When HfSn4Se7Te3 [P3m1] is calculated with r2SCAN+rVV10, the electronic DOS in a window of about ±0.4 eV centered on the Fermi energy is 0.201 states/eV per atom.